Computed values

At the DD-PBE0 on HSE06 geometries level, a defect pair of a substitutional C impurity at the Al site and an Al vacancy defect in corundum (Al2O3) (charge +3, spin 5/2, about C1 symmetry, nucleus: Al with 6 O at 1.91 to 1.93 Å, part of the defect, 3.69 Å from the atom with the most spin) shows a ²⁷Al nuclear quadrupole coupling constant (NQCC) of 3.21 MHz and an atomic spin population (Voronoi partitioning) of -0.001 electrons. At the r2SCAN on HSE06 geometries level, a substitutional As impurity at the N site in wurtzite AlN (charge +1, spin 1/2, about C3v symmetry, nucleus: Al with 4 N at 1.86 to 1.93 Å, 4.77 Å from the atom with the most spin, mean of 3 alike) (remark: the sign means little, as η is near 1) shows a ²⁷Al nuclear quadrupole coupling constant (NQCC) of -5.75 MHz.